DFT results

Calculations on cubic PbTiO3 (Pm-3m) (at 8 GPa) with r2SCAN meta-GGA yield a directional harmonic mean hole mass ⟨1/mh*⟩⁻¹ of 0.431 m_e.
Calculations on Zn2Ge2Se3Te3 (No. 8) (keeping the Zn2Si2Se3Te3 lattice) with RPBE+D3 (remark: doubtful) yield a mean density of states in a window of roughly ±0.2 eV centred on EF of 0.428 states/eV per atom.